Computed values

Task: estimate the DFT-LDA result for hexagonal Nb$_2$AlB$_3$ (P6/mmm).
Answer: ΔE$_f$ -0.35 eV per atom